{"compound": "Al7 Ba2 Sn1", "space_group": "P-4m2", "method": "r²SCAN", "average imaginary part of the interband relative permittivity (800–2500 nm)": 25}
{"compound": "C4H4Br4O4Pb3", "space_group": "Pbcn", "method": "r²SCAN+rVV10", "mean Bader basin volume V_Bader of Pb [Å³]": 23.5, "mean Bader basin volume V_Bader of H [Å³]": 5.8, "mean Bader basin volume V_Bader of C [Å³]": 6.8, "mean Bader basin volume V_Bader of O [Å³]": 15.3, "mean Bader basin volume V_Bader of Br [Å³]": 34.2}
{"compound": "Br6 Cs2 Ni1 Rb1", "space_group": "P-3m1", "method": "HSE", "calculated Eg [eV]": 0.0}
{"compound": "Al3 Ni1 Ta2", "space_group": "R-3m", "method": "r²SCAN", "real part of the dielectric function at 633 nm": 5.1, "ε2 at 633 nm": 20}
{"compound": "Ga2 In5", "space_group": "P-1", "method": "r²SCAN", "mean Bader basin volume V_Bader of In [Å³]": 26.5, "mean Bader basin volume V_Bader of Ga [Å³]": 21.5}
{"compound": "At1 Ca2 N2", "space_group": "C2/c", "method": "r²SCAN", "number of 2p electrons per nitrogen atom in filled states": 4.0, "occupied N 2p band center relative to the valence band maximum [eV]": -4.72, "number of 6p electrons per astatine atom in filled states": 5.6, "occupied At 6p band center relative to the valence band maximum [eV]": -4.01}
{"compound": "Ce1 Pr2 Rb3 Se6", "space_group": "C2/m", "method": "r²SCAN+rVV10", "formation energy from the elements [eV per atom]": -2.0}
{"compound": "Nb14 Rh1 Zn1", "space_group": "Cmmm", "method": "r²SCAN", "abs. cross section per particle volume (small sphere in water, 400–700 nm) [μm²/μm³]": 13, "abs. cross section per particle volume (small sphere in water, 700–1350 nm) [μm²/μm³]": 3.2}
{"compound": "Co1 Ni2", "space_group": "Cmcm", "method": "r²SCAN", "magnetic polarization J [T]": 1.23, "Fermi-level spin polarization [%]": -69}
{"compound": "Cu5 Hf1 Sc4", "space_group": "P4/mmm", "method": "r²SCAN", "shear modulus of elasticity [GPa]": 44.7, "Young modulus [GPa]": 117, "Poisson's ratio": 0.31, "D_calc [g/cm^3]": 6.63, "inverse volume compressibility [GPa]": 102, "universal elastic anisotropy index": 0.21}
{"compound": "Au4 Ga2 Mg1 Y1", "space_group": "R-3m", "method": "r²SCAN", "formation energy from the elements [eV per atom]": -0.5}
{"compound": "Ge1 Mn1 Ru2", "space_group": "P4/mmm", "method": "r²SCAN", "number of 4p electrons per germanium atom in filled states": 2.8, "occupied Ge 4p band centre relative to EF [eV]": -4.67}